{"formula": "alpha-germanium", "case": "nearest-neighbor B(Ge)–V(Ge) pair, at the measured lattice, charge 0, spin 1/2, about Cs symmetry, nucleus: Ge with 4 Ge at 2.45 to 2.47 Å, 2.47 Å from the atom with the most spin, mean of 2 alike", "xc": "DFT-HSE06", "remark": "sensitive to the k-mesh; the isotropic part lacks core polarization", "isotropic ⁷³Ge hyperfine coupling a [MHz]": -6.83, "axial ⁷³Ge hyperfine coupling b (A∥ = a + 2b) [MHz]": -2.24}
{"formula": "tetragonal germania", "case": "N(O), charge +2, spin 1/2, about C1 symmetry, nucleus: Ge with 5 O at 1.83 to 1.91 Å and 1 N at 2.04 Å, 2.04 Å from the atom with the most spin", "xc": "DD-PBE0 on HSE06 geometries", "remark": "this charge is never the stable one; the isotropic part lacks core polarization", "isotropic ⁷³Ge hyperfine coupling a [MHz]": 7.98, "axial ⁷³Ge hyperfine coupling b (A∥ = a + 2b) [MHz]": 0.20}
{"formula": "zinc-blende SiGe", "sg": "F-43m, no. 216", "case": "nearest-neighbor V(Ge)–V(Si) pair, an ordered alloy, charge -3, spin 1/2, about C1 symmetry, nucleus: Ge with 3 Si at 2.42 to 2.45 Å, 3.41 Å from the atom with the most spin", "xc": "r²SCAN on HSE06 geometries", "remark": "sensitive to the k-mesh; the isotropic part lacks core polarization", "isotropic ⁷³Ge hyperfine coupling a [MHz]": -112, "axial ⁷³Ge hyperfine coupling b (A∥ = a + 2b) [MHz]": -5.31}